r²SCAN+rVV10 run on La4CoN (C2/m) finished: N 2p orbital occupancy per atom = 3.9, occupied N 2p band centre relative to E_F = -3.24 eV
r²SCAN run on La2YS3 (I4/mmm) finished: La 5d orbital occupancy per atom = 2.2, La 4f orbital occupancy per atom = 0.2, occupied La 4f band centre relative to E_F = -2.46 eV, Y 4d orbital occupancy per atom = 2.0, S 3p orbital occupancy per atom = 4.5, occupied S 3p band centre relative to E_F = -4.93 eV